DFT results

[transition-state theory on r2SCAN+rVV10 (no better than guessing on published processes)] bare Cu(111) versus methylated amorphous SiO₂ (a model of SiOCH), with 2.8 Si-CH₃ and 1.4 OH per nm², initial uptake of HfCl4 after the inhibitor acetic acid (100 Pa; a full layer wherever it stays), at 10 Pa precursor (remark: this method missed its lab check on sticking probabilities; first steps on ideal surfaces, not a film's selectivity; one patch of a glass that a learned potential made; the slab may have a lower form; this approach missed its lab check on selectivity; uptake on Cu(111) is rough): log10 of the uptake rate on Cu(111) over that on SiOCH (150 °C) = 7.2, log10 of the uptake rate on Cu(111) over that on SiOCH (250 °C) = 6.6, log10 of the uptake rate on Cu(111) over that on SiOCH (350 °C) = 6.1
[PBE0-D3(BJ)] gas-phase reaction AsCl2 → AsCl + Cl: bond dissociation enthalpy at 298 K = 313.4 kJ/mol, reaction entropy at 298 K and 1 bar = 113 J/(mol K)
[r2SCAN + Landauer transport] O_i in the asymmetric Σ23 (40.5°) (5 1̄4 3)/(5̄ 1̄3 6) GB, bcc Mo, 86 sites prescreened with a machine-learned potential, this one at rank 2 from the most stable, 0.66 solute atoms per square nanometre (remark: this method missed its lab check on pure metals' clean boundaries): specific resistance added to the clean boundary's = 0.052 fΩ m², specific resistance = 0.979 fΩ m², mean electron reflection probability (incident from the (5 -14 3) grain) = 54.7 %, mean electron reflection probability (incident from the (-5 -13 6) grain) = 54.1 %, Landauer conductance per area = 0.5554 ×10¹⁵ S/m²
[one-shot HSE06 on r2SCAN+rVV10 orbitals and geometries] free-standing (111) slab of polar orthorhombic (Pca21) ZrO₂ with 4 cation layers, polar direction c, 46 Å² surface cell with 1 F⁻ attached to the positive face and 1 O exchanged for F on the negative face (remark: not checked against measurements): surface energy (mean of both faces, relative to the crystal and free HF and H2O at 0 K) = 0.72 J/m², energy relative to the bulk monoclinic (P21/c) phase and free HF and H2O at 0 K = 321.3 meV per cation, energy of the crystal that it was cut from relative to the bulk monoclinic (P21/c) phase = 62.4 meV per cation, energy change from the bare film (per pair of charges put on the faces, taking up HF and giving off H2O, negative if favorable) = -2.819 eV, change in ionisation energy from the bare film (from the bulk band edge, mean of both faces) = -0.03 eV
[ωB97M-V//ωB97X-D3(BJ)] the gas-phase dissociation BMe(NEt2) → B(NEt2) + CH3 (remark: not checked against measurements): bond dissociation energy at 0 K = 2.81 eV
[r2SCAN+rVV10] polar orthorhombic (Pca21) ZrO₂ with 12.5% Ge on the cation sites, the dopants filling adjacent cation planes in turn, normal to the a axis, mechanically free, Zr₂₈Ge₄O₆₄ cell, monodomain, long axis as 1, polarization as 3, sign of P taken from the fluorite reference (remark: not checked against measurements): elastic constant C11 = 335 GPa, elastic constant C22 = 362 GPa, elastic constant C33 = 367 GPa, elastic constant C23 = 130 GPa, elastic constant C13 = 105 GPa, elastic constant C12 = 137 GPa
[r2SCAN+rVV10] acetic acid adsorbed on 4H-SiC(0001), with one H on each top Si atom, coverage 1.02 × 10¹⁴ cm⁻², molecular state: net Bader charge on the adsorbate = -0.01 e, vacuum level shift on adsorption = -0.13 eV
[r2SCAN-D4/SMD//B3LYP-D4] aqueous reaction HF + H16Si10 (SMILES [SiH2]1[SiH]2[SiH2][SiH]3[SiH2][SiH]1[SiH2][SiH]([SiH2]2)[SiH2]3) → H15FSi10 (SMILES F[Si]12[SiH2][SiH]3[SiH2][SiH]([SiH2][SiH]([SiH2]3)[SiH2]1)[SiH2]2) + H2, non-ionized species at 1 mol·L⁻¹ in pure water, solvent not modeled explicitly (remark: checked against only a few measurements; the continuum hydrates HF too weakly): Gibbs energy of reaction at 25 °C = -75.1 kJ/mol
[r2SCAN meta-GGA] grain-boundary Al in fcc Ir, S11 (113)[11̄0] symmetric tilt boundary, replacing the most tightly squeezed iridium atom, one solute atom for every 0.86 nm² (remark: this method missed its lab check): segregation energy from a substitutional site in bulk Ir (negative if bound) = 0.01 eV
[r2SCAN-D4//ωB97X-D3(BJ)] gas-phase dissociative ionization e⁻ + BMe(AsH3) → B(AsH3) + CH3⁺ + 2 e⁻ (remark: not checked against measurements; a ground state's spin is unsure): thermochemical threshold energy at 0 K = 13.57 eV
[ωB97M-V//ωB97X-D3(BJ)] gaseous ReH2, name: rhenium dihydride (remark: a ground state's spin is unsure): change in the cation's energy on relaxing from the neutral's geometry = -1.42 eV, change in the anion's energy on relaxing from the neutral's geometry = -0.10 eV
[ωB97M-V//ωB97X-D3(BJ)] gas-phase protolysis Rh(cod)Cp + HI → Rh(cod)I + CpH, cod: 1,5-cyclooctadiene (remark: this method missed its lab check on transition metals' reaction enthalpies): reaction enthalpy at 298 K = 56.3 kJ/mol, Gibbs energy of reaction at 100 °C and 1 bar = 41.6 kJ/mol, Gibbs energy of reaction at 200 °C and 1 bar = 37.9 kJ/mol, Gibbs energy of reaction at 300 °C and 1 bar = 34.4 kJ/mol, Gibbs energy of reaction at 400 °C and 1 bar = 31.1 kJ/mol
[HSE06 on r2SCAN geometries] amorphous multicomponent oxide with In, Ga and Zn cations in a mole ratio of 3:2:1, In atom (bonded to 6 O; to 5 O without the defect; 3.11 Å from the defect) at interstitial H (charge -1; as a hydroxyl; nearest metals Zn at 2.5 Å, Ga at 2.5 Å, In at 2.7 Å, In at 2.8 Å and Ga at 3.0 Å) (remark: such values missed their lab check, which had only other elements; a learned potential made the glass; metals trap two of the electrons, and in HSE06 such forms are almost never as stable as charge +1): quadrupole coupling C_Q of ¹¹⁵In = -277 MHz
[PBE0-D3(BJ)/SMD//B3LYP-D4] aqueous etch step in which H2O, aided by the H₂PO₄⁻ ion, breaks the Si-O bond of the SiO₂ model cluster Si(OSiH₃)(OH)₂-OSiH₃, plus 3 explicit H2O, etchant conc. 1 M, proceeding associatively (remark: this method missed its lab check; the change with temperature is unreliable): log10 of the Eyring rate per bond in s⁻¹ (80 °C, 1 mol/L of etchant) = 2.3, log10 of the Eyring rate per bond in s⁻¹ (160 °C, 1 mol/L of etchant) = 2.3
[ωB97M-V/SMD//B3LYP-D4] fourth intermediate in the aqueous cleavage of the Si-N bond of Si(NH2)2F-NHSiH3 (a cluster model of silicon nitride) by water, 4 further explicit waters, in pure water, associative path; at this point: adduct: Si-N Wiberg bond order (bond to the leaving group) = 0.42, intrinsic atomic orbital charge on the central Si = 1.83 e, intrinsic atomic orbital charge on the leaving N = -0.93 e, Si-O Wiberg bond order (new bond) = 0.80
[LAK on r2SCAN geometries] GaAs (F-43m) at a substitutional Te doping level of 3.4×10²⁰ cm⁻³ (As-site dopant fraction x = 1.56%), neutral dopants on a regular lattice, r2SCAN cell of the dopant-free crystal, SOC off (remark: not checked against measurements): energy of the conduction valley at L relative to the band edge (undoped host) = 0.271 eV, change on doping in the energy of the conduction valley at L relative to the band edge = -0.011 eV
[RPBE//r2SCAN+rVV10] initially bare (110) surface of RuO₂ after replacing 3.4 O per nm² with 2 Cl each, reaction O(surface) + 2 HCl(g) → 2 Cl(surface) + H2O(g), 1.18 nm^2 surface supercell (remark: not checked against measurements; its electronic state is in doubt): mean reaction energy (from zero up to this coverage) = -1.30 eV, mean reaction energy (from 0.9 per nm² up to this coverage) = -1.20 eV
[ωB97M-V/SMD//B3LYP-D4] second transition state in the aqueous cleavage of the Si-As bond of SiH2(OH)-AsH2 (a cluster model of arsenic-doped silicon) by HF2⁻, 3 further explicit waters, etchant at 1 mol/L, associative path; at this point: Si-As breaks and H transfer: Si-As Wiberg bond order (bond to the leaving group) = 0.34, intrinsic atomic orbital charge on the central Si = 1.33 e, intrinsic atomic orbital charge on the leaving As = -0.29 e
[r2SCAN meta-GGA] non-crystalline In-Ga-Zn oxide with In, Ga and Zn in a 2:2:1 molar ratio (remark: a learned potential made the glass): share of linked metal-oxygen polyhedra that share a corner = 80 %, share of linked metal-oxygen polyhedra that share an edge = 19 %, share of linked metal-oxygen polyhedra that share a face = 0 %
[rev-vdW-DF2//r2SCAN+rVV10] amorphous HfO₂ with 6.7 OH per 100 Å² of surface, reaction [C4H9S]* + Hf(NMe2)4 → NMe2* + [C4H9S]Hf(NMe2)3 (Hf(NMe2)4 = tetrakis(dimethylamido)hafnium) at a full inhibitor layer of butanethiol (bound by BuSH + OH* → C4H9S* + H2O; 3.3 per nm²), less one molecule per cell,, simulation cell cross-section 1.19 nm² (remark: not checked against measurements; from a constrained structure, not a true saddle; one patch of a glass that a learned potential made; the products lie above the transition state; the top may be a constrained point on the way into the layer): transition-state energy (relative to the separated reactants) = -0.17 eV
[rev-vdW-DF2] the reaction NH3* + Cl* → NH2* + HCl* on Al-terminated RuAl(100) (remark: this method missed its lab check; a lower minimum lies just before the saddle): activation barrier from the separately adsorbed reactants = 1.65 eV
[RPBE//rev-vdW-DF2] surface reaction CH₃CH(CH₃)OH_ads → CH₃CH(CH₂)OH_ads + H_ads on single-crystal Ru(0001) (remark: not checked against measurements): reaction energy (each species adsorbed separately) = 0.12 eV
[PBE0-D3(BJ)/SMD//B3LYP-D4] HF + Si(OH)(PH₂)(SiH₃)₂ → SiF(OH)(PH₂)(SiH₃) + SiH₄ (in water), non-ionized species at 1 mol·L⁻¹ in pure water, solvent not modeled explicitly (remark: checked against only a few measurements; the continuum hydrates HF too weakly): Gibbs energy of reaction at 25 °C = -117.3 kJ/mol
[CCSD(T)//PBE0-D3(BJ)] the gas-phase reaction La(NEt2)3 → La(NEt2)2 + NEt2 (remark: not checked against measurements): bond dissociation enthalpy at 298 K = 339.4 kJ/mol
[DLPNO-CCSD(T)/CBS//B3LYP-D4 plus ωB97M-V/SMD solvation with no outer waters and a literature proton hydration energy] aqueous equilibrium [Zr(H2O)8]⁴⁺ ⇌ [Zr(OH)(H2O)6]³⁺ + H2O + H⁺ (remark: the same calculation in ωB97M-V/SMD missed its lab check; the method's mean absolute error on like measurements is 4.4 log units): pKa at 25 °C = -7.8
[LAK with a full core hole on r2SCAN geometries] amorphous multicomponent oxide with In, Ga and Zn cations in a mole ratio of 1:3:2, O atom (neighbours Ga at 1.88 Å (which has 4 O), Ga at 1.93 Å (5 O), Zn at 1.93 Å (4 O)), pristine, quenched model 1, 1 eV broadening, energies calibrated against the measured ZnO peak (remark: not checked against measurements; a learned potential made the glass): peak cross-section of the O K-edge absorption (the only peak) = 1.40 Mb
[B3LYP-D4/C-PCM] the first transition state in the aqueous cleavage of the Si-O bond of Si(OSiH3)2F-OSiH3 (a cluster model of SiO2) by HF2⁻, 3 further explicit waters, etchant at 1 mol/L, associative path; at this point: Si-F forms: Si-O distance (bond to the leaving group) = 1.619 Å, magnitude of the imaginary frequency = 96 cm-1, Si-F distance (forming bond) = 2.373 Å, angle between the forming bond and the bond to the leaving group = 81 degrees
[transition-state theory on r2SCAN+rVV10] otherwise clean Ge(001)-2×1, strained by −1.5% in its plane, reaction BH2* → BH* + H* (decomposition of an adsorbed fragment; the group's H moves to a surface Ge atom that is three or more bonds from its site, and its B atom bonds to a surface Ge atom that is two bonds from its site) at the two atoms of one dimer (Ge-BH2 and Ge-H), 2.48 nm² cell (remark: this method missed its lab check on barriers; a state with two lone dangling bonds may have a lower, spin-polarized form; the surface rearranged as it relaxed): log10 of the rate constant of crossing the barrier in s⁻¹ (300 °C) = -2.7, log10 of the rate constant of crossing the barrier in s⁻¹ (400 °C) = -0.4, log10 of the rate constant of crossing the barrier in s⁻¹ (500 °C) = 1.4
[DD-r2SCAN] argutite (GeO₂), Zn_Ge defect, lowest-energy structure taken separately for each charge (remark: not checked against measurements): transition level above valence band (-1/-2) = 1.58 eV, pressure coefficient of the transition level's height above the valence band (-1/-2) = 15 meV/GPa, pressure coefficient of the transition level's depth below the conduction band (-1/-2) = 37 meV/GPa
[DD-PBE0 on HSE06 geometries] α-quartz SiO2 (space group P3221), Sn on Si's site next to interstitial O, charge +2, spin 1, about C1 symmetry, nucleus: O with 1 Si at 1.62 Å and 1 Sn at 1.94 Å, 2.61 Å from the atom with the most spin: isotropic ¹⁷O hyperfine coupling a = -2.34 MHz, axial ¹⁷O hyperfine coupling b (A∥ = a + 2b) = -1.69 MHz, quadrupole coupling eQVzz/h of ¹⁷O = -5.98 MHz, net spin on the atom (in its Voronoi cell) = 0.014 electrons
[rev-vdW-DF2] isolated Au adatom on an unsupported 1T-HfS₂ monolayer (remark: a shallow level, mostly set by the cell's size; depends on the cell's size; such values missed their lab check): transition level above valence band (+1/0) = 0.98 eV, transition level below conduction band (+1/0) = 0.24 eV, transition level relative to the vacuum level (+1/0) = -5.54 eV
[r2SCAN meta-GGA] h-BN, Mg_B defect, at the measured lattice, charge -1, atom: N with 3 B at 1.47 Å and 1 Mg at 2.23 Å, 2.2 Å from the defect: Bader charge of N (ground state) = -2.27 e, change in the Bader charge of N (from the perfect crystal) = -0.05 e